r2SCAN run on monoclinic HfO2, strontium at the hafnium position complexed with nitrogen at the oxygen position (Sr_{Hf}–N_{O}), charge +2, at a 3-fold site of O, C1 symmetry, atom: the defect's N, with 2 O, 3 Hf and 1 Sr as neighbours finished: on-site force constant along the stiffest axis (all other atoms fixed) = 42.9 eV/Å², intermediate principal value of the onsite force-constant tensor Φii (all other atoms clamped) = 25.8 eV/Å², minimum principal value of the onsite force-constant tensor Φii (all other atoms clamped) = 5.20 eV/Å²
r2SCAN run on polar orthorhombic (Pca21) Hf0.5Zr0.5O2 with Er on 18.8% of the cation sites and compensating vacancies on 4.69% of the O sites, stress-free, one quasi-random Hf13Zr13Er6O61 cell, single domain, axis 1 the long one and 3 along the polarization as counted from fluorite (remark: not checked against measurements; the polar phase is strongly distorted; a more distorted form of the stress-free polar phase is lower) finished: piezoelectric coefficient e31 = -0.24 C m⁻², piezoelectric coefficient e32 = -0.78 C m⁻², piezoelectric coefficient e15 = 0.07 C m⁻², piezoelectric coefficient e24 = 0.69 C m⁻²
HSEsol run on zircon (ZrSiO4), lanthanum at the zirconium position (La_{Zr}), lowest-energy configuration for each charge state (remark: the supercell may bias an open shell's anisotropy; not checked against measurements) finished: lowest principal value of the force dipole tensor at defect charge q = 0 (positive when it dilates the crystal) = 22.6 eV, middle principal value of the elastic dipole tensor Pij at q = 0 (positive = expands the crystal) = 26.3 eV, elastic dipole tensor, max. principal value (q = 0, > 0 for expansion) = 30.6 eV
RPBE run on F at the (221)[1-10] Σ9 STGB of bcc Mo, GB solute coverage = 1.12 atoms nm⁻² (remark: the same calculation in r2SCAN missed its lab check) finished: most negative segregation energy among the sites, from the most stable site in bulk Mo (negative = attractive) = -2.63 eV
rev-vdW-DF2 run on SiH3(NiPr2) adsorbed on the clean NiAl(110) surface, molecular adsorbate, areal density 1.08 nm⁻² (remark: partly dissociated, with a bond stretched by over 18%) finished: shortest Si-Ni bond length between adsorbate and surface = 2.31 angstrom
r2SCAN run on non-crystalline In–Ga–Zn oxide with [In]:[Ga]:[Zn] = 1:3:6, Ga atom (neighbours O at 1.80, 1.83, 1.86 and 1.93 Å; nearest metal Zn at 3.02 Å; 3.93 Å from the defect) at an O vacancy (charge +1; the missing O was bonded to 1 Ga and 3 Zn; nearest metals Zn at 1.7 Å, Zn at 1.7 Å, Zn at 2.5 Å, Ga at 2.8 Å and Zn at 3.1 Å) (remark: not checked against measurements; a learned potential made the glass; this method's Ga and In couplings were 30 to 70% too small in two measured radicals; the isotropic part lacks core polarization; this form is never the stable one in HSE06) finished: ⁶⁹Ga Fermi-contact hyperfine constant = 47.6 MHz, ⁶⁹Ga hyperfine tensor eigenvalue closest to zero = 46.2 MHz, intermediate-magnitude principal component of the gallium-69 hyperfine interaction = 46.4 MHz, largest-magnitude principal component of the gallium-69 hyperfine interaction = 50.3 MHz
rev-vdW-DF2 run on Ni in place of one Co atom 0.1 Å below the Co/Si-terminated CoSi(100) surface (remark: this method missed its lab check on pure metals; the clean slab may be magnetic) finished: substitution energy (Ni taken from ferromagnetic solid Ni, Co returned to ferromagnetic solid Co) = -0.32 eV
rev-vdW-DF2 run on SiI on the Si/Ti-terminated C54 TiSi2(131) surface (a < b < c setting) (remark: the surface itself rearranges; some starts fell apart, so it may be short-lived) finished: shortest bond between an Si atom of the adsorbate and an Si atom of the surface = 2.33 angstrom, minimum adsorbate–surface Si–Ti distance = 2.60 angstrom, minimum adsorbate–surface I–Ti distance = 2.79 angstrom, intra-adsorbate Si–I bond length = 2.81 angstrom
r2SCAN run on a-InGaO (In:Ga = 1:5), O atom (bonded to 1 In and 2 Ga; 3.37 Å from the defect) at an O vacancy (charge +2; the missing O was bonded to 4 Ga; nearest metals Ga at 2.2 Å, Ga at 2.2 Å, Ga at 2.5 Å, Ga at 2.7 Å and Ga at 3.5 Å) (remark: such values missed their lab check; a learned potential made the glass) finished: oxygen-17 quadrupolar coupling C_Q = 7.01 MHz, ηQ = 0.29
PBE0-D3(BJ)//ωB97X-D3(BJ) run on gas-phase dissociative ionization e⁻ + FeCp(SiH3)(CO) → FeCp(CO) + SiH3⁺ + 2 e⁻ (remark: not checked against measurements) finished: minimum energy thermochemically required for the reaction at 0 K = 10.12 eV
LAK on r2SCAN geometries run on a-GaZnO (Ga:Zn = 5:1), hydroxyl's H at interstitial H (charge -1; with two electrons trapped on metals) (remark: such values missed their lab check, which had only other elements; a learned potential made the glass; some sites may ionize in a larger cell; some sites include a lasting rearrangement of the glass; most sites are probably less stable than at charge +1) finished: mean magnitude of the ²H quadrupolar coupling constant C_Q over 8 sites = 0.279 MHz, smallest absolute ²H quadrupole coupling constant C_Q among 8 sites = 0.262 MHz, largest absolute ²H quadrupole coupling constant C_Q among 8 sites = 0.301 MHz, site-to-site variation in the absolute ²H quadrupole coupling constant C_Q (1σ, 8 sites) = 0.013 MHz, size of the quadrupole coupling C_Q of ²H (mean over the 4 sites where its O is bonded to 2 Ga) = 0.275 MHz, magnitude of the ²H NQCC C_Q, 3-site average for O–H groups bound through O to 1 Ga and 1 Zn = 0.289 MHz
r2SCAN-D4/SMD//B3LYP-D4 with no outer waters and a literature proton hydration energy run on H⁺ release from HCN forming CN⁻ in aqueous medium, ligand, in any protonation state: cyanide (remark: the same calculation in ωB97M-V/SMD missed its lab check; the method's mean absolute error on like measurements is 3.4 log units) finished: ionisation constant pKa at 25 °C = 12.9